{"formula": "α-cristobalite SiO2(101) with 4.9 single silanols per nm²", "case": "reaction O-TiBr3* + H2O → O-TiBr2(OH)* + HBr (co-reactant's ligand exchange; following O-H* + TiBr4 → O-TiBr3* + HBr; the grafted Ti is bonded to one O of the surface), 1.63 nm² cell", "xc": "r2SCAN+rVV10", "highest occupied level of the slab (before the step, relative to vacuum) [eV]": -7.87, "lowest unoccupied level of the slab (before the step, relative to vacuum) [eV]": -4.33, "change in the cell's outward dipole (at the transition state, from the surface before the step) [e Å]": -0.44}
{"formula": "(001)-oriented silicon with a chemisorbed hydrogen adlayer (2×1 reconstruction)", "case": "reaction Ga(CH3)3(g) + H* → Ga(CH3)2* + CH4(g) (exchange with a surface group; the two bonds swap partners) at a surface Ge atom next to Si, simulation box cross-sectional area: 2.36 nm2", "xc": "r2SCAN+rVV10", "remark": "its k-points omit Γ, so the gap may be too wide", "highest occupied level of the slab (before the step, relative to vacuum) [eV]": -5.38, "lowest unoccupied level of the slab (before the step, relative to vacuum) [eV]": -3.39, "highest occupied level of the slab (after the step, with any gaseous product gone, relative to vacuum) [eV]": -5.20}